Calculated properties

When CaLaSe2 (space group P4/mmm, No. 123) is calculated with MACE-MPA-0 (machine-learned potential), the bulk modulus is 55 GPa.
We ran PET-OMat-S (machine-learned potential) on HgGa4Sb4S (space group R3m, No. 160) and found that its bulk modulus is 45 GPa.
We ran MACE-MPA-0 (machine-learned potential) on La3O4Br (space group P4/mmm, No. 123) and found that its bulk modulus is 52 GPa.
We ran MACE-MPA-0 (machine-learned potential) on IrWO4 (space group I4_1md, No. 109) and found that its bulk modulus is 233 GPa.
We ran PBEsol on YCuZn5 (space group P4/mmm) and found that its bulk modulus is 81 GPa.
We ran PET-MAD-S 1.6 (machine-learned potential) on LaCuGa2Al4 (space group P4/mmm, No. 123) and found that its bulk modulus is 82 GPa.
We ran r2SCAN on Lu2Mn3NiGe4 (space group C222, No. 21) (remark: doubtful) and found that its bulk modulus is 88 GPa.
We ran PBEsol on Hg4S3Te (space group Pmn21) and found that its bulk modulus is 54 GPa.
We ran SevenNet-0 (machine-learned potential) on AlPbP (space group R3m, No. 160) and found that its bulk modulus is 53 GPa.
When ordered CrSn0.5Ge1.5 (space group Amm2, No. 38) is calculated with PET-OMat-S (machine-learned potential), the bulk modulus is 140 GPa.
We ran PBEsol on In4GaP4Sb (space group Imm2, No. 44) and found that its bulk modulus is 63 GPa.
When Ca2GaSn (space group P4/mmm) is calculated with PET-OMat-S (machine-learned potential), the bulk modulus is 36 GPa.
When Pb3Ge11 (space group R3m) is calculated with PET-OMAD-S (machine-learned potential), the bulk modulus is 50 GPa.
When NaZnCdGaO4 (space group I-4, No. 82) is calculated with PBEsol, the bulk modulus is 95 GPa.
When PtAgZn2 (space group Fm-3m, No. 225) is calculated with HISS, the bulk modulus is 141 GPa.
When Ba4GeP (space group P4/mmm, No. 123) is calculated with HSE06, the bulk modulus is 27 GPa.